Calculated properties

PBE0-1/3 gives a neutral Zn-on-Cd antisite (site 1 of 2) in Mg3Cd2Zn3O8 [P3m1] (64-atom cell) a calculated largest energy gap near the Fermi level of 3.701 eV and a calculated HOMO-LUMO energy gap ΔEHL of 3.701 eV. DFT (PBEsol) predicts that rhombohedral GaZr6O [R-3] has a density of electronic states g(E) within roughly 0.4 eV on either side of the Fermi level of 0.902 states/eV per atom. WC predicts that a neutral Ca interstitial in CaZnAsH [R-3m] (56-atom cell, from the pure elements) (remark: doubtful: it includes the strain energy of another functional's geometry) has a formation energy of 1.85 eV. r2SCAN meta-GGA gives Al2Ga2P3Sb [Cm] an atomic volume of 22.3 Å3/atom. r2SCAN meta-GGA predicts that the (001) surface of CrPd2Au6 [C2/m] (18.2 Å film) (remark: not the ground state) has a surface energy γ of 1.25 J/m^2. SevenNet-0 (machine-learned potential) predicts that the (100) tetragonal FeCuSr2O3S surface [P4/nmm] (7.7-Å-thick slab) has a surface energy γ of 0.66 J/m^2. DFT (PBEsol) gives platinum on the nickel site (Pt_Ni) (site 2 of 3) in tetragonal Ni6Fe5Mn [P4/mmm] (8.33% Pt-doped) a cell parameter a of 2.483 Å, a lattice parameter c of 21.32 Å, a mean dopant-site bond length (CN = 12) of 2.546 Å and a relative change in volume per atom of 2.359 %. DFT (PBEsol) predicts that tin on the indium site (Sn_In) (site 1 of 7) in triclinic In7As2Sb5 [P1] (substituted fraction x = 1/14) (remark: doubtful: it includes the strain energy of another functional's geometry) has an energy of substitution of 0.41 eV.